Calculated properties

When Bi2P2Te4IBr3 in Cm is calculated with PET-OMat-S+D3(BJ) (machine-learned potential), the shear modulus (Hill average) is 10.00 GPa, the Young's modulus (Hill average) is 25.80 GPa, the highest zone-centre vibration of the computed cell is 283.7 cm⁻¹, the energy of mixing from BiPTe2I2 and BiPTe2Br2 in the Pm structure is 1.896 meV/atom and the Poisson's ratio (Hill average) is 0.290.
When Sn5SiAs6 in Cm is calculated with rVV10, the shear modulus (Hill average) is 19.66 GPa, the Young's modulus (Hill average) is 49.22 GPa and the Poisson's ratio (Hill average) is 0.252.
We ran rVV10+SOC on CsRbLi4P2 in Pmm2 and found that its shear modulus (Hill average) is 12.49 GPa, its Young's modulus (Hill average) is 31.55 GPa, its highest zone-centre vibration of the computed cell is 455.6 cm⁻¹, its Poisson's ratio (Hill average) is 0.263, its longitudinal speed of sound in a polycrystal is 3.832 km/s and its transverse speed of sound in a polycrystal is 2.173 km/s.
When LaCuP (lanthanum copper phosphide) in P63/mmc is calculated with SevenNet-0 (machine-learned potential), the shear modulus (Hill average) is 23.24 GPa, the Young's modulus (Hill average) is 63.74 GPa, the elastic constant C11 is 119.5 GPa, the elastic constant C12 is 69.63 GPa, the elastic constant C13 is 64.08 GPa and the elastic constant C33 is 110.1 GPa.
When SnCdCu2Se3Te in Cm is calculated with DFT-LDA, the shear modulus (Hill average) is 22.78 GPa, the Young's modulus (Hill average) is 61.03 GPa, the Poisson's ratio (Hill average) is 0.340, the longitudinal speed of sound in a polycrystal is 3.936 km/s, the transverse speed of sound in a polycrystal is 1.940 km/s and the elastic Debye temperature is 222.4 K.
When Mg2SiGePSb3 in P1 is calculated with PET-OMAD-S (machine-learned potential), the shear modulus (Hill average) is 19.51 GPa, the Young's modulus (Hill average) is 51.59 GPa, the highest zone-centre vibration of the computed cell is 427.4 cm⁻¹, the energy of mixing from Mg2Si2PSb3 and Mg2Ge2PSb3 in the C2 structure is -0.142 meV/atom, the Poisson's ratio (Hill average) is 0.322 and the longitudinal speed of sound in a polycrystal is 4.272 km/s.
When the W-Ti compound W4Ti3 in R3m is calculated with EAM (force field), the shear modulus (Hill average) is 93.78 GPa, the Young's modulus (Hill average) is 243.6 GPa, the elastic constant C11 is 348.9 GPa, the elastic constant C12 is 142.3 GPa, the elastic constant C13 is 118.7 GPa and the elastic constant C33 is 356.9 GPa.
We ran PET-MAD-S 1.6 (machine-learned potential) on NbMo2Si6 in C222 and found that its shear modulus (Hill average) is 140.5 GPa, its Young's modulus (Hill average) is 330.1 GPa, its Poisson's ratio (Hill average) is 0.175, its longitudinal speed of sound in a polycrystal is 7.625 km/s, its transverse speed of sound in a polycrystal is 4.785 km/s and its elastic Debye temperature is 656.6 K.
When In4NPAs2 in R3m is calculated with SevenNet-0 (machine-learned potential), the shear modulus (Hill average) is 16.49 GPa, the Young's modulus (Hill average) is 44.99 GPa, the elastic constant C11 is 85.87 GPa, the elastic constant C12 is 49.07 GPa, the elastic constant C13 is 33.82 GPa and the elastic constant C33 is 90.54 GPa.
We ran SevenNet-l3i5 (machine-learned potential) on MgSnAsSb in R3m and found that its shear modulus (Hill average) is 10.35 GPa, its Young's modulus (Hill average) is 28.36 GPa, its elastic constant C11 is 59.86 GPa, its elastic constant C12 is 33.05 GPa, its elastic constant C13 is 22.61 GPa and its elastic constant C33 is 54.12 GPa.
We ran MACE-MPA-0 (machine-learned potential) on MnRuRhGe (manganese ruthenium rhodium germanide) in F-43m and found that its shear modulus (Hill average) is 85.74 GPa, its Young's modulus (Hill average) is 229.2 GPa, its elastic constant C11 is 310.2 GPa, its elastic constant C12 is 195.1 GPa, its elastic constant C44 is 112.0 GPa and its Poisson's ratio (Hill average) is 0.336.
We ran PET-OMat-S (machine-learned potential) on AlGaAsSb in R3m and found that its shear modulus (Hill average) is 31.46 GPa, its Young's modulus (Hill average) is 78.54 GPa, its elastic constant C11 is 95.93 GPa, its elastic constant C12 is 29.76 GPa, its elastic constant C13 is 26.79 GPa and its elastic constant C33 is 109.7 GPa.
When the Ti-Co-Ag compound Ti4CoAg in P4/mmm is calculated with EAM (force field) (remark: doubtful: it relaxed to a cell whose proportions differ from the given one's by over 8%), the shear modulus (Hill average) is 35.40 GPa, the Young's modulus (Hill average) is 95.75 GPa, the elastic constant C11 is 151.0 GPa, the elastic constant C12 is 65.89 GPa, the elastic constant C13 is 102.9 GPa and the elastic constant C33 is 131.1 GPa.
When PbSn4Te5 (lead tin telluride) in R-3m is calculated with DFT (PBEsol), the shear modulus (Hill average) is 29.05 GPa, the Young's modulus (Hill average) is 72.14 GPa, the elastic constant C11 is 83.74 GPa, the elastic constant C12 is 19.28 GPa, the elastic constant C13 is 36.27 GPa and the elastic constant C33 is 67.90 GPa.
When InAlSe2 in Cc is calculated with SevenNet-l3i5 (machine-learned potential), the shear modulus (Hill average) is 12.06 GPa, the Young's modulus (Hill average) is 30.40 GPa, the Poisson's ratio (Hill average) is 0.260, the longitudinal speed of sound in a polycrystal is 2.892 km/s, the transverse speed of sound in a polycrystal is 1.646 km/s and the elastic Debye temperature is 179.5 K.
We ran MACE-MPA-0 (machine-learned potential) on Sr2PtZn3 in R-3m and found that its shear modulus (Hill average) is 21.91 GPa, its Young's modulus (Hill average) is 57.68 GPa, its elastic constant C11 is 82.20 GPa, its elastic constant C12 is 38.06 GPa, its elastic constant C13 is 39.23 GPa and its elastic constant C33 is 73.49 GPa.
We ran SevenNet-l3i5 (machine-learned potential) on the Ti-W compound Ti3W5 in C2 and found that its shear modulus (Hill average) is 50.74 GPa, its Young's modulus (Hill average) is 140.5 GPa, its Poisson's ratio (Hill average) is 0.384, its longitudinal speed of sound in a polycrystal is 4.431 km/s, its transverse speed of sound in a polycrystal is 1.920 km/s and its elastic Debye temperature is 256.1 K.
We ran PET-MAD-S 1.6 (machine-learned potential) on Zn4PbS3Se2 in C2/m and found that its shear modulus (Hill average) is 25.69 GPa, its Young's modulus (Hill average) is 67.05 GPa, its Poisson's ratio (Hill average) is 0.305, its longitudinal speed of sound in a polycrystal is 3.889 km/s, its transverse speed of sound in a polycrystal is 2.061 km/s and its elastic Debye temperature is 253.3 K.
When In4NP2Bi in Pmm2 is calculated with hybrid DFT (HSE06), the shear modulus (Hill average) is 22.84 GPa, the Young's modulus (Hill average) is 61.41 GPa, the Poisson's ratio (Hill average) is 0.344, the longitudinal speed of sound in a polycrystal is 3.970 km/s, the transverse speed of sound in a polycrystal is 1.934 km/s and the elastic Debye temperature is 220.4 K.
When BaSrSi (barium strontium silicide) in Pnma is calculated with DFT (r2SCAN), the shear modulus (Hill average) is 16.80 GPa, the Young's modulus (Hill average) is 42.30 GPa, the Poisson's ratio (Hill average) is 0.259, the longitudinal speed of sound in a polycrystal is 3.651 km/s and the transverse speed of sound in a polycrystal is 2.083 km/s.
When Ni6Ge2Si in P-62m is calculated with MACE-MPA-0 (machine-learned potential), the shear modulus (Hill average) is 64.38 GPa, the Young's modulus (Hill average) is 172.6 GPa, the elastic constant C11 is 286.6 GPa, the elastic constant C12 is 146.4 GPa, the elastic constant C13 is 155.4 GPa and the elastic constant C33 is 183.6 GPa.
We ran MACE-MPA-0 (machine-learned potential) on ZnCu2GeSeSTe2 in Cm and found that its shear modulus (Hill average) is 18.82 GPa, its Young's modulus (Hill average) is 50.25 GPa, its Poisson's ratio (Hill average) is 0.335, its longitudinal speed of sound in a polycrystal is 3.760 km/s, its transverse speed of sound in a polycrystal is 1.873 km/s and its elastic Debye temperature is 215.6 K.
We ran PET-OMat-S (machine-learned potential) on the Y-Pd-Al compound YPd2Al3 in P6/mmm and found that its shear modulus (Hill average) is 58.23 GPa, its Young's modulus (Hill average) is 149.0 GPa, its elastic constant C11 is 178.0 GPa, its elastic constant C12 is 65.87 GPa, its elastic constant C13 is 79.91 GPa and its elastic constant C33 is 212.2 GPa.
We ran DFT (PBEsol) on SrMgSb (strontium magnesium antimonide) in I4/mmm and found that its shear modulus (Hill average) is 28.15 GPa, its Young's modulus (Hill average) is 68.77 GPa, its elastic constant C11 is 76.07 GPa, its elastic constant C12 is 37.73 GPa, its elastic constant C13 is 14.55 GPa and its elastic constant C33 is 85.59 GPa.
We ran DFT (PBEsol) on Zn2Pb3S2Te3 in Cm and found that its shear modulus (Hill average) is 10.52 GPa, its Young's modulus (Hill average) is 27.67 GPa, its Poisson's ratio (Hill average) is 0.315, its longitudinal speed of sound in a polycrystal is 2.407 km/s, its transverse speed of sound in a polycrystal is 1.250 km/s and its elastic Debye temperature is 134.7 K.
We ran SevenNet-l3i5 (machine-learned potential) on Mg4ZnSe5 (magnesium zinc selenide) in I-4m2 and found that its shear modulus (Hill average) is 18.08 GPa, its Young's modulus (Hill average) is 47.93 GPa, its elastic constant C11 is 74.78 GPa, its elastic constant C12 is 23.32 GPa, its elastic constant C13 is 38.56 GPa and its elastic constant C33 is 61.09 GPa.
When Na2PdH6 (sodium palladium hydride) in Fm-3m is calculated with PET-MAD-S 1.6 (machine-learned potential), the shear modulus (Hill average) is 20.56 GPa, the Young's modulus (Hill average) is 47.18 GPa, the elastic constant C11 is 47.76 GPa, the elastic constant C12 is 9.60 GPa, the elastic constant C44 is 21.61 GPa and the Poisson's ratio (Hill average) is 0.148.
When In5As2Sb3 in R3m is calculated with PET-OMAD-S (machine-learned potential), the shear modulus (Hill average) is 21.06 GPa, the Young's modulus (Hill average) is 54.80 GPa, the elastic constant C11 is 77.62 GPa, the elastic constant C12 is 30.58 GPa, the elastic constant C13 is 28.65 GPa and the elastic constant C33 is 82.01 GPa.
When the Sc-Cu-Au-Sn compound ScCu3AuSn in R3m is calculated with PET-MAD-S 1.6 (machine-learned potential), the shear modulus (Hill average) is 35.51 GPa, the Young's modulus (Hill average) is 96.24 GPa, the highest zone-centre vibration of the computed cell is 280.8 cm⁻¹, the Poisson's ratio (Hill average) is 0.355, the longitudinal speed of sound in a polycrystal is 4.058 km/s and the transverse speed of sound in a polycrystal is 1.923 km/s.
We ran SevenNet-0 (machine-learned potential) on the Sc-Zn-Sn compound Sc3Zn2Sn in P4/mmm and found that its shear modulus (Hill average) is 12.74 GPa, its Young's modulus (Hill average) is 36.16 GPa, its elastic constant C11 is 84.67 GPa, its elastic constant C12 is 71.46 GPa, its elastic constant C13 is 67.67 GPa and its elastic constant C33 is 91.27 GPa.
When Al2GaAsSb2 in P3m1 is calculated with PET-OMat-S (machine-learned potential), the shear modulus (Hill average) is 29.79 GPa, the Young's modulus (Hill average) is 74.79 GPa, the elastic constant C11 is 93.62 GPa, the elastic constant C12 is 35.30 GPa, the elastic constant C13 is 21.84 GPa and the elastic constant C33 is 112.8 GPa.
We ran MACE-MPA-0 (machine-learned potential) on the Co-Cu-Ag-Al compound Co4CuAgAl2 in Cmmm and found that its shear modulus (Hill average) is 45.94 GPa, its Young's modulus (Hill average) is 125.0 GPa, its highest zone-centre vibration of the computed cell is 308.0 cm⁻¹, its Poisson's ratio (Hill average) is 0.360, its longitudinal speed of sound in a polycrystal is 5.249 km/s and its transverse speed of sound in a polycrystal is 2.452 km/s.